Computed values

[PBEsol ΔSCF on r2SCAN+rVV10 geometries] α-cristobalite SiO2(101) with 4.9 single silanols per nm², C atom (in C5H14InO; bonded to H, O and 2 C) of reacted InMe2(OiPr) (turned into C5H14InO (with H from the slab, on O)), coverage 0.61 per nm² (remark: its lab check passed, but had no case like this; other products may be lower): C 1s core-electron binding energy (CEBE) from the adsorbate-free substrate's vacuum level on a scale anchored to one measured line = 292.70 eV